Computed values

1. NiGeSb (P21/c), (100) surface plane: r2SCAN (remark: on (100), O next to Sb, H to Ni) barrier to splitting adsorbed H2O in r2SCAN 1.06 eV, barrier to splitting gaseous H2O in r2SCAN 0.85 eV, energy of H2O's fragments side by side in r2SCAN -0.01 eV, transition-state energy for splitting H2O in r2SCAN 0.85 eV
2. Cr3AlC2 (P-6m2): r2SCAN magnetic moment 0.93 μB/atom
3. MgPSe2S (C2/m): the RPA on parting layers (on PBEsol's orbitals, with r²SCAN+rVV10's spacing and relaxation) exfoliation energy by the RPA 13.0 meV/Å²
4. Pb4Bi2Te7 (R-3m): HSE06 with spin-orbit coupling calculated band gap 0.00 eV
5. CuSb (P63/mmc), (10-11) surface plane: PBEsol surface energy 0.75 J/m2
6. RhInSb (F-43m), (110) surface plane: r2SCAN (remark: on (110), O next to In, H to Rh) barrier to splitting gaseous H2O in r2SCAN 0.51 eV, barrier to splitting adsorbed H2O in r2SCAN 0.89 eV, transition-state energy for splitting H2O in r2SCAN 0.512 eV
7. 3C-SiC (F-43m), start: r²SCAN: G0W0 from r²SCAN least direct gap by G0W0 from r2SCAN 6.02 eV, excess of the least direct gap over the band gap by G0W0 from r2SCAN 3.46 eV [observed: smallest direct gap 6.0 eV (cubic, 300 K)]
8. Al4C2SeS (I-4), Sb on Se's site: r²SCAN, against HSE06's band edges defect's donor level, below the conduction-band bottom 1.47 eV, defect's acceptor level, above the valence-band top 1.35 eV, defect's deepest level, from the nearer band edge 0.93 eV, peak of the defect's emission 1.08 eV, defect's classical barrier to capture 1.06 eV
9. Li2Si2O5 (Ccc2): r2SCAN density 2.46 g/cm³, energy above competing phases -2 meV/atom, cohesive energy 5.80 eV/atom [observed: density 2.454 g/cm³ (orthorhombic)]
10. Sr8Ca15ZnSb16 (Cm), no spin: HSEsol calculated band gap 1.60 eV
11. SrAuCd (Pnma), (101) surface plane: r2SCAN work function 2.70 eV
12. Y2O2(TeO3) (P21/c): r2SCAN volume 16.4 Å³/atom
13. SrPbS2 (P4/nmm): r2SCAN formation energy -1.56 eV/atom
14. Li2AuGe (F-43m), (331) surface plane: r²SCAN+rVV10 surface energy 0.95 J/m2
15. CaMg40Zn7N32 (Imm2): r²SCANh calculated band gap 2.06 eV
16. GaAl31Sb16P16 (C2), (210) surface: r2SCAN surface energy 0.79 J/m2